Computed values

We ran RPBE on a Si_Ru substitutional defect at the Σ7 (321)[-111] symmetric tilt GB in RuAl (CsCl type) (areal solute density 1/1.00 nm⁻²) (remark: not checked against measurements) and found that its lowest segregation energy, referenced to a substitutional site in bulk RuAl (negative values favour segregation) is -0.98 eV.